First-principles data

Si substituting for Hf neighboring La substituting for Hf in monoclinic HfO2 was studied in PBE0, where its binding energy (positive if they attract) (La_Hf(0) + Si_Hf(0) → La_Hf–Si_Hf(0)) equals 1.32 eV and its binding energy (positive if they attract) (La_Hf(-1) + Si_Hf(0) → La_Hf–Si_Hf(-1)) equals 0.82 eV.

C on O's site next to interstitial F in monoclinic ZrO2 in P21/c was studied in DFT-r2SCAN (remark: C_O–F_i(0) can rearrange into a lower defect; the host may rearrange around C_O–F_i(0); C_O–F_i can rearrange into a lower defect; F_i can rearrange into a lower defect), where its binding energy (positive if they attract) (C_O(+1) + F_i(-1) → C_O–F_i(0)) equals 1.81 eV.